{"formula": "ZrNbB4", "sg": "Pmmm, orthorhombic", "case": "superlattice with 1/1 periodicity", "xc": "DFT-PBEsol", "density of states within about 0.4 eV of the Fermi level [states/eV per atom]": 0.251, "shear modulus (Hill average) [GPa]": 230.4, "Young's modulus (Hill average) [GPa]": 540.2, "Drude plasma energy (mean over directions) [eV]": 6.461, "resistivity times mean free path, ρλ (mean over directions) [10⁻¹⁶ Ω m²]": 9.709, "Poisson's ratio (Hill average)": 0.172}
{"formula": "Ca4YScSe6", "sg": "C2/m, monoclinic", "xc": "WC", "density of states within about 0.4 eV of the Fermi level [states/eV per atom]": 0.388}
{"formula": "Ta2Co3Ru3", "sg": "Fmmm, orthorhombic", "xc": "hybrid DFT (HSE06)", "density of states within about 0.4 eV of the Fermi level [states/eV per atom]": 0.630, "shear modulus (Hill average) [GPa]": 145.8, "Young's modulus (Hill average) [GPa]": 374.4, "highest zone-centre vibration of the computed cell [cm⁻¹]": 285.9, "energy of mixing from TaCo3 and TaRu3 in the Pm-3m structure [meV/atom]": 36.66, "Poisson's ratio (Hill average)": 0.284}
{"formula": "InGa5Te4", "sg": "Cm", "xc": "DFT (LDA)", "density of states within about 0.4 eV of the Fermi level [states/eV per atom]": 0.317, "energy of mixing from In3Te2 and Ga3Te2 in the R-3m structure [meV/atom]": 5.328}
{"formula": "FeCoTe2", "sg": "P-3m1, trigonal", "xc": "hybrid DFT (HSE06)", "density of states within about 0.4 eV of the Fermi level [states/eV per atom]": 0.489}
{"formula": "Ca3Sc2O7", "sg": "I4/mmm, tetragonal", "xc": "DFT (r2SCAN)", "density of states within about 0.4 eV of the Fermi level [states/eV per atom]": 0.837}
{"formula": "K2SrLa3Ca6", "sg": "I4mm, tetragonal", "xc": "optB86b-vdW", "density of states within about 0.4 eV of the Fermi level [states/eV per atom]": 1.423}
{"formula": "magnetite (Fe3O4)", "sg": "Fd-3m, cubic", "case": "+3% [001] uniaxial strain", "xc": "DFT-PBEsol", "density of states within about 0.4 eV of the Fermi level [states/eV per atom]": 0.867, "spin polarisation near the Fermi level [%]": -93.11, "largest spin moment on one atom [μB]": 3.172, "measured": "unstrained Fe3O4 (Fd-3m): ordered moment = 3.6 μB (single crystal, for Fe, 298 K, B (octahedral) site, possibly 1.2% Ti, room temperature uncertain)"}
{"formula": "Co3CuAl2", "sg": "P4mm, tetragonal", "xc": "PBEsol+SOC", "density of states within about 0.4 eV of the Fermi level [states/eV per atom]": 0.850, "largest spin moment on one atom [μB]": 1.352, "largest orbital moment on one atom, in size [μB]": 0.049}
{"formula": "Cd2Pd3Si", "sg": "R-3m, rhombohedral", "xc": "hybrid DFT (HSE06)", "density of states within about 0.4 eV of the Fermi level [states/eV per atom]": 0.227, "highest zone-centre vibration of the computed cell [cm⁻¹]": 405.0}
{"formula": "HfGeS", "sg": "P4/nmm", "xc": "DFT-PBEsol", "remark": "doubtful", "density of states within about 0.4 eV of the Fermi level [states/eV per atom]": 0.125}
{"formula": "Ti2WMoS2Se6", "sg": "Pmm2", "case": "+2% biaxial strain in the (010) plane, other dimensions held", "xc": "DFT (r2SCAN)", "density of states within about 0.4 eV of the Fermi level [states/eV per atom]": 0.507}